DFT results

Ta2CB (P-3m1) was studied in PBEsol, where its cell volume per atom equals 12.1 Å³/atom.
AlSc2In3N6 (P3m1) was studied in PET-OMat-S (machine-learned potential) (remark: without LO-TO splitting), where its highest Γ-point phonon frequency equals 622 cm⁻¹.
Within PET-OMat-S (machine-learned potential), PbSnSeS (Pmm2) is found to have a formation enthalpy of -0.49 eV/atom.
Within GFN1-xTB (tight binding), Sn$_{2}$GeSi (C2, monoclinic) (under uniaxial strain of +2.4% in the [100] direction) is found to have a cell volume per atom of 27.7 Å³/atom.
Within SevenNet-l3i5 (machine-learned potential), the hafnium aluminum silicide HfAl$_{2}$Si (I4/mmm, tetragonal) (remark: without LO-TO splitting) is found to have a highest Γ-point phonon frequency of 338 cm⁻¹.
Within r2SCAN, Al2BP3 (P3m1) (+1% uniaxial strain along [0001]) is found to have a computed band-gap energy of 1.30 eV.
Within SG4, ScZr2ZnN (P4/mmm) is found to have a formation enthalpy of -0.95 eV/atom.
MgZn3SeSTe2 (Pm) was studied in mBJ, where its computed smallest valence-to-conduction band gap at the same k-point equals 2.226 eV.
the zinc scandium selenide ZnScSe$_{2}$ (P4/mmm, tetragonal) was studied in PET-OMat-S (machine-learned potential), where its second-order elastic constant C$_{44}$ equals 12.86 GPa, its VRH Poisson's ratio equals 0.330, its speed of sound (longitudinal, polycrystalline) equals 4.337 km/s, its polycrystalline transverse sound velocity equals 2.183 km/s and its Debye temperature Θ$_{D}$ from the average sound velocity equals 265.4 K.
In$_{2}$Ga$_{2}$N$_{3}$As (P3m1, trigonal) was studied in LDA, where its formation enthalpy equals -0.25 eV/atom.
Within r2SCAN, the lanthanum scandium indium nitride La$_{2}$Sc$_{3}$In$_{2}$N$_{7}$ (R3m, rhombohedral) is found to have a calculated density of 6.456 g cm⁻³, an average distance from each atom to its closest neighbor of 2.355 Å, an a of 3.387 Å, a unit-cell edge length c of 57.51 Å and a mean distance d$_{avg}$ of the 6 nearest atoms from the La site of 2.522 Å.
Within optB88-vdW, Hf4PbGe (I422) is found to have a cell volume per atom of 21.4 Å³/atom.
Within PET-OMat-S (machine-learned potential), the potassium lithium palladium chloride KLiPdCl$_{6}$ (P312, trigonal) is found to have a second-order elastic constant C$_{44}$ of 6.37 GPa, a VRH Poisson's ratio of 0.296, a speed of sound (longitudinal, polycrystalline) of 3.070 km/s, a polycrystalline transverse sound velocity of 1.654 km/s and a Debye temperature Θ$_{D}$ from the average sound velocity of 181.4 K.
Within r2SCAN, the indium aluminum gallium antimonide In$_{3}$Al$_{2}$GaSb$_{6}$ (P31m, trigonal) ((0001) biaxial strain, ε = +0.75%) is found to have a total energy per atom referenced to zero strain of 1.204 meV per atom and an average in-plane normal stress (+ tensile, − compressive) of 0.791 GPa.
Within r2SCAN, CaY$_{2}$Pt$_{3}$ intermetallic (P4/mmm, tetragonal) (in the unit cell of CaSc$_{2}$Pt$_{3}$) is found to have a ρ × λ parallel to the c axis of 9.933 10⁻¹⁶ Ω m².
LaAuS2O (P21) was studied in r2SCAN, where its orientationally averaged electronic relative permittivity ε$_{r}$,∞ equals 6.496 and its mean long-wavelength refractive index equals 2.549.